WC run on ZrW₂N₃ (Immm) finished: density of states within about 0.2 eV of the Fermi level = 0.453 states/eV per atom
PBEsol run on ordered Sn₁.₅Si₀.₅C (P3m1), on the lattice of Ge3SiC2 finished: density of states within about 0.2 eV of the Fermi level = 0.327 states/eV per atom
PBE+U run on ordered Cd₀.₅Zn₀.₅O (P6̄m2) (remark: doubtful) finished: density of states within about 0.2 eV of the Fermi level = 0.020 states/eV per atom
PBEsol run on Pd₃Fe (C2/m), on the lattice of Ni3Fe finished: density of states within about 0.2 eV of the Fermi level = 1.011 states/eV per atom, mean Fermi velocity = 3.630 10⁵ m/s, spin polarisation near the Fermi level = -1.78 %, largest spin moment on one atom = 2.463 μB [lab value: unstrained Pd3Fe (Cu3Au type, Pm-3m): ordered moment = 2.86 μB (for Fe)]
r2SCAN run on Pb₂Ti₂P₃Cl₃ (P6̄m2), at 1 GPa finished: density of states within about 0.2 eV of the Fermi level = 0.309 states/eV per atom
RPBE run on ZrN (P6₃/mmc) finished: density of states within about 0.2 eV of the Fermi level = 0.281 states/eV per atom
PBE+U run on Sr₂ZrNbO₆ (P4/mmm) finished: density of states within about 0.2 eV of the Fermi level = 0.230 states/eV per atom
WC run on Re₃B (Cmcm), at 4 GPa finished: density of states within about 0.2 eV of the Fermi level = 0.553 states/eV per atom